{"compound": "cluster of 5 Rh atoms on Ru(0001) precovered with 0.25 ML of O at hcp sites in a (2×2) pattern", "system": "not reacted with the substrate", "method": "PBEsol", "remark": "the same calculation in r2SCAN+rVV10 missed its lab check; rests on an intact structure that is metastable against reacting with the surface", "energy of the heaped or upright form less the flat-lying form [eV]": 1.09}
{"compound": "a 4-atom Ag cluster on bare θ-TaN(0001), ending in Ta", "system": "unreacted with the surface", "method": "PBEsol", "remark": "the same calculation in r2SCAN+rVV10 missed its lab check", "energy of the heaped or upright form less the flat-lying form [eV]": 1.17}
{"compound": "Mo_5 cluster adsorbed on a freestanding MoS2 monolayer with a top-side S vacancy concentration of 1/16", "system": "not reacted with the substrate", "method": "r2SCAN+rVV10", "remark": "this method missed its lab check; the flat form isn't level", "energy of the heaped or upright form less the flat-lying form [eV]": -1.56}
{"compound": "a 5-atom Ag cluster on hydroxylated α-Al2O3(0001), with 15.3 bridging OH per nm²", "system": "unreacted with the surface", "method": "r2SCAN+rVV10", "remark": "this method missed its lab check; the flat form isn't level", "energy of the heaped or upright form less the flat-lying form [eV]": -0.32}
{"compound": "W_4 cluster on the clean MgO(100) surface", "system": "not reacted with the substrate", "method": "r2SCAN+rVV10", "remark": "this method missed its lab check; the flat form isn't level", "energy of the heaped or upright form less the flat-lying form [eV]": 0.38}
{"compound": "5-atom Cu cluster adsorbed on H-passivated Si(100)-2×1, one H bonded to every dimer atom", "system": "not reacted with the substrate", "method": "PBEsol", "remark": "the same calculation in r2SCAN+rVV10 missed its lab check; rests on an intact structure that is metastable against reacting with the surface", "energy of the heaped or upright form less the flat-lying form [eV]": 0.22}
{"compound": "Mn_6 cluster on the clean TiN(100) surface", "system": "not reacted with the substrate", "method": "RPBE", "remark": "the same calculation in r2SCAN+rVV10 missed its lab check", "energy of the heaped or upright form less the flat-lying form [eV]": -0.42}
{"compound": "Mo_4/SiO2(101) (α-cristobalite, 4.9 Si-CH3 nm⁻²)", "system": "not reacted with the substrate", "method": "r2SCAN+rVV10", "remark": "this method missed its lab check", "energy of the heaped or upright form less the flat-lying form [eV]": -0.67}
{"compound": "Mg_6/ML-WSe2 (ML = monolayer)", "system": "not reacted with the substrate", "method": "PBEsol", "remark": "the same calculation in r2SCAN+rVV10 missed its lab check; rests on an intact structure that is metastable against reacting with the surface", "energy of the heaped or upright form less the flat-lying form [eV]": 0.21}
{"compound": "Pd_5 cluster on the clean AlN(10-10) surface", "system": "not reacted with the substrate", "method": "PBEsol", "remark": "the same calculation in r2SCAN+rVV10 missed its lab check; a larger cell may hold a lower, longer shape", "energy of the heaped or upright form less the flat-lying form [eV]": -0.03}
{"compound": "2-atom Mo cluster on the β-Si3N4(10-10) surface terminated by 4.5 NH2 and 4.5 NH per nm²", "system": "not reacted with the substrate", "method": "rev-vdW-DF2", "remark": "the same calculation in r2SCAN+rVV10 missed its lab check; may include a change of the surface itself; the flat form isn't level", "energy of the heaped or upright form less the flat-lying form [eV]": -0.14}